Formula; Symmetry; Case; Functional; Density of states within about 0.4 eV of the Fermi level [states/eV per atom]
ordered SrAu2In0.5Ga1.5; P-4m2, tetragonal; neutral Au self-interstitial, simulation box of 30 atoms; r2SCAN+SOC; 0.387